{"formula": "Sr2Ca2Be3SO4F12", "sg": "P-4", "xc": "r2SCAN+rVV10", "bulk elastic modulus [GPa]": 93}
{"formula": "SiAs2Te4", "sg": "R-3m", "xc": "r2SCAN+D4", "bulk elastic modulus [GPa]": 37}
{"formula": "Th3P4", "sg": "I-43d", "xc": "r²SCAN", "bulk elastic modulus [GPa]": 111, "lab value": "bulk modulus 126 GPa"}
{"formula": "AsTe2", "sg": "C2", "xc": "r2SCAN+D4", "bulk elastic modulus [GPa]": 16}
{"formula": "Fe6Ta5Hf2", "sg": "R-3m", "xc": "r²SCAN", "bulk elastic modulus [GPa]": 168}
{"formula": "Pt7IrMo", "sg": "Fmm2", "xc": "LDA", "bulk elastic modulus [GPa]": 315}
{"formula": "MgGa3GeP5", "sg": "I-42d", "xc": "r²SCAN", "bulk elastic modulus [GPa]": 81}
{"formula": "V2W2O11", "sg": "Pnma", "xc": "r²SCAN", "bulk elastic modulus [GPa]": 25}
{"formula": "Li4Ni9O11", "sg": "R-3m", "xc": "r2SCAN+U+rVV10", "bulk elastic modulus [GPa]": 143}
{"formula": "VIn2KN4", "sg": "P3121", "xc": "r²SCAN", "bulk elastic modulus [GPa]": 120}
{"formula": "SrPbAl4O14B4", "sg": "P-1", "xc": "r²SCAN", "bulk elastic modulus [GPa]": 57}
{"formula": "Nb4Tl2O11", "sg": "C2/c", "xc": "r2SCAN+rVV10", "bulk elastic modulus [GPa]": 63}